Computed values

rev-vdW-DF2//r2SCAN+rVV10 gives the removal of one surface atom as GeF4(g) on (2×1) Ge(100) with Cl on every dimer atom, one each, after 4.7 nm⁻² of the Cl is displaced by F (periodic surface cell, 1.28 nm² in area) (remark: not checked against measurements; an upper bound) a removal energy (at the easiest site found, with any ligands taken from the surface) of 2.69 eV.

r2SCAN predicts that Al on Ti's site next to interstitial H in tetragonal SrTiO3 (I4/mcm) (charge 0, atom: Al with 6 O at 1.86 to 1.95 Å, part of the defect) has a Bader charge of Al (ground state) of 2.52 e.

LAK on r2SCAN geometries gives InN:O (P6_3mc, N_O = 8.9×10²⁰ cm⁻³, substitutional on 2.78% of the N sublattice) (non-SOC calculation, ordered array of neutral impurities, host at its undoped r2SCAN lattice constants) (remark: the same calculation in HSE06 missed its lab check) a Fermi level above the valence band edge of 1.788 eV, a rise of the absorption edge of 1.596 eV, an optical effective mass of the electrons of 0.417 m_e and a unscreened plasma energy of 1.72 eV.

RPBE//rev-vdW-DF2 predicts that hydrogen loss from adsorbed (CH3)2NNH2 ((CH3)2NNH2* → CH3N(CH2)NH2* + H*) on the Rh(111) slab carrying 1.9 preadsorbed C5H4Me groups per nm² (1.57 nm² cell) (remark: any barrier to entering the layer is left out) has an energy of the transition state relative to the gas-phase reactant of 1.08 eV.